* ZnMe2 adsorbed on bare wurtzite ZnO(10-10), coverage 0.75 per nm², reacted: split into ZnCH3 (on O) and CH3 (on Zn), 1 Zn-C bond opened: r2SCAN+rVV10 (remark: not checked against measurements; other products may be lower) adsorption energy with surface reaction, referenced to the gas-phase molecule (exothermic negative) -1.46 eV
* one molybdenum atom incorporated on the silicon sublattice in the outermost plane of the silicon-terminated (011) face of IrSi, axes b < a < c: RPBE on rescaled rev-vdW-DF2 geometries (remark: the same calculation in rev-vdW-DF2 missed its lab check on pure metals; reference state: a whole plane shifted sideways, so it may depend on the slab's size) E$_{seg}$ (vs. equivalent site 4.5 Å deep, negative when this site is preferred) 0.51 eV